Compound & Case & Method & Remark & Fragmentation energy at 0 K [eV] \\
\hline
gas-phase dissociation HfMe4⁺ → HfMe3⁺ + CH3 & - & ωB97M-V//ωB97X-D3(BJ) & not checked against measurements & 0.97 \\
gas-phase dissociation Mo(CO)(CNMe)⁻ → Mo(CNMe)⁻ + CO & CNMe: methyl isocyanide & ωB97M-V//ωB97X-D3(BJ) & not checked against measurements; unsure, as CCSD(T) disagrees; spin-contaminated & 1.43 \\
the gas-phase dissociation HfCl3(OSiMe3)⁻ → HfCl2(OSiMe3) + Cl⁻ & - & ωB97M-V//ωB97X-D3(BJ) & not checked against measurements & 2.46 \\
gas-phase dissociation BH(NMe2)⁺ → BH⁺ + NMe2 & - & ωB97M-V//ωB97X-D3(BJ) & not checked against measurements & 8.07 \\
the gas-phase dissociation CFClBr2⁻ → CFClBr⁻ + Br & - & ωB97M-V//ωB97X-D3(BJ) & not checked against measurements & 1.53 \\
unimolecular decomposition RuH(PF$_{3}$)$_{2}$⁻ → H⁻ + Ru(PF$_{3}$)$_{2}$ in vacuum & - & ωB97M-V//ωB97X-D3(BJ) & not checked against measurements; a ground state's spin is unsure & 4.18 \\
gas-phase release of a singly charged iodine cation from SiI$_{2}$⁺ to form SiI & - & ωB97M-V//ωB97X-D3(BJ) & not checked against measurements & 4.38 \\
the gas-phase dissociation PtHMe3⁻ → PtMe3⁻ + H & - & ωB97M-V//ωB97X-D3(BJ) & not checked against measurements & 1.94 \\
gas-phase release of a singly charged oxygen cation from FeOF⁺ to form FeF & - & ωB97M-V//ωB97X-D3(BJ) & not checked against measurements; the double hybrid and the other functionals disagree; a ground state's spin is unsure & 7.21 \\
the gas-phase dissociation As(OEt)2⁺ → As(OEt)⁺ + OEt & - & ωB97M-V//ωB97X-D3(BJ) & not checked against measurements; a structure keeps a stray imaginary mode & 4.02 \\
reaction HfCl$_{4}$(AsH$_{3}$)⁺(g) → HfCl$_{3}$(AsH$_{3}$)⁺(g) + Cl(g) & - & ωB97M-V//ωB97X-D3(BJ) & not checked against measurements & 1.70 \\
anion fragmentation (Si(OH)$_{3}$⁻ → Si(OH)$_{2}$ + OH⁻, gas phase) & - & ωB97M-V//ωB97X-D3(BJ) & not checked against measurements & 2.95 \\
gas-phase dissociation AlH2(OtBu)⁻ → AlH(OtBu) + H⁻ & - & ωB97M-V//ωB97X-D3(BJ) & not checked against measurements; the ion is at best metastable & 2.87 \\
the gas-phase dissociation Si(GeH3)F3⁺ → SiF3 + GeH3⁺ & - & ωB97M-V//ωB97X-D3(BJ) & not checked against measurements & 0.89 \\
the gas-phase dissociation Hf(CF3)(OMe)3⁻ → Hf(OMe)3 + CF3⁻ & - & ωB97M-V//ωB97X-D3(BJ) & not checked against measurements; the ion is at best metastable; a dipole-bound anion wouldn't show in this basis & 1.79 \\
the gas-phase dissociation Mo(C4H6)(CO)⁻ → Mo(C4H6)⁻ + CO & ligand: butadiene & ωB97M-V//ωB97X-D3(BJ) & not checked against measurements; a ground state's spin is unsure & 2.05 \\